[RPBE] regular Al–O linkage near the interface of an amorphous Al₂O₃ film on a bixbyite In₂O₃(001) surface, 2.0 Å into the amorphous Al2O3 from interface 2, total charge 0, reaction: Al-O + H2 → Al-H + H-O (remark: one path at one site in one model; may include a change elsewhere in the stack; an end point may not be fully relaxed; not checked against measurements): reverse barrier = 0.48 eV
[HSE06 on r²SCAN+rVV10 geometries] HfO₂ (polar orthorhombic, No. 29) doped with La and Nb on 6.25% and 6.25% of the cation sites respectively, stress-free, one quasi-random Hf28La2Nb2O64 cell, uniform polarization reversal with oxygen crossing the cation planes, through Pbcm: calculated band gap (at the transition state) = 4.64 eV
[r2SCAN meta-GGA] InGaZnO₄ in the amorphous state, O atom (bonded to 1 In and 2 Zn; 3.58 Å from the defect) at an O vacancy (charge 0; the missing O was bonded to 2 Ga and 2 Zn; nearest metals Ga at 1.4 Å, Zn at 1.6 Å, Zn at 2.3 Å, Ga at 2.4 Å and Zn at 3.5 Å) (remark: such values missed their lab check; a learned potential made the glass): quadrupole coupling C_Q of ¹⁷O = 4.66 MHz, field-gradient asymmetry η = 0.28
[transition-state theory on optB88-vdW//r²SCAN+rVV10] bare TiSi₂(001) in the C54 phase, HfCl4 adsorbed on a full inhibitor layer of (dimethylamino)trimethylsilane (bound by SiMe3(NMe2) → SiC3H9* + C2H6N*; 1.3 per nm²), less one molecule per cell,, 1.57 nm² cell, gas at 10 Pa (remark: not checked against measurements; its electronic state is in doubt; the slab has a lower form; with estimated vibrations): log10 of the equilibrium fractional coverage by the intact molecule, ignoring reactions (250 °C) = 0.0